Calculated properties

Q: What does r2SCAN give for Ba2SrMgZn2Se6 (C2/m, #12)?
A: The mass density is 4.924 g/cm³, the mean nearest-neighbor separation is 2.676 Å, the lattice parameter a is 14.10 Å, the b-axis length is 4.219 Å, the lattice constant c is 11.25 Å and the cell angle beta (conventional cell) is 92.85 deg.

Task: estimate the PBEsol result for La4CuAl (P4/mmm, #123).
Answer: formation enthalpy -0.1 eV per atom

Q: What does HISS give for NbPtAl2 (P4/mmm, #123) (uniaxial strain ε = +0.75% along [001])?
A: The near-Fermi-level density of states (DOS, window half-width ≈ 0.2 eV) is 0.344 states/eV per atom and the avg. Fermi velocity vF is 5.535 10⁵ m/s.

Task: estimate the PBEsol result for CoCu3 (R-3m).
Answer: formation enthalpy 0.1 eV per atom

Q: What does r2SCAN give for Al2Te3 (Cc) (at 1 GPa)?
A: The εs is 10.

Task: estimate the PBEsol result for ZnSiN2 (R-3m, #166).
Answer: θD from elastic constants 754.8 K

Q: What does TM give for La2Rh (R-3m, #166)?
A: The near-Fermi-level density of states (DOS, window half-width ≈ 0.2 eV) is 1.066 states/eV per atom and the avg. Fermi velocity vF is 3.662 10⁵ m/s.

Task: estimate the PBEsol result for Ti3C2As (P63/mmc).
Answer: formation enthalpy -1.0 eV per atom